Calculated properties

With DFT-r2SCAN, we obtain for Zr$_{3}$TeO$_{8}$ in P$\bar{1}$ a volume of 12.4 Å³/atom.
Calculations on W$_{2}$Na$_{2}$O$_{7}$ in Cmce with evGW0 yield a computed band gap of 6.75 eV.
Calculations on a neutral O vacancy in Ni2Th13O24 in P4/mmm with DFT-r2SCAN yield a change of the net moment by a vacancy of 0.00 μB.
Calculations on VGa$_{3}$Ba$_{3}$Si$_{2}$O$_{14}$ in P321 with DFT-PBEsol yield a bulk modulus of 101 GPa.
With r2SCAN+rVV10, we obtain for the (103) HgAl$_{2}$SiAs$_{4}$ surface in No. 82 a surface energy of 0.84 J/m2.
With r2SCANh, we obtain for HgCa$_{8}$Ge$_{15}$O$_{40}$ in Cm a volume of 10.9 Å³/atom.
Calculations on Ni$_{2}$Lu$_{2}$O$_{7}$ in Fd$\bar{3}$m with DFT-r2SCAN yield an energy of formation of -2.29 eV/atom.
With r2SCAN+rVV10, we obtain for AlMg$_{2}$AgTe$_{4}$ in I$\bar{4}$2m an energy of formation of -0.71 eV/atom.
Calculations on a (001)-oriented surface of LiHTeO$_{4}$ in Pc with r2SCAN+rVV10 yield a surface energy of 0.86 J/m2.
Calculations on the (110) surface of TaNb2Re3 in Pm with DFT-r2SCAN yield a surface energy of 3.01 J/m2.
Calculations on Cd$_{3}$Pd$_{4}$Mn in P2$_{1}$/m with DFT-r2SCAN yield a bulk modulus of 131 GPa.
With DFT-r2SCAN, we obtain for Al$_{2}$Fe$_{6}$Zr$_{3}$Hf in R3m a net moment of 0.00 μB/atom.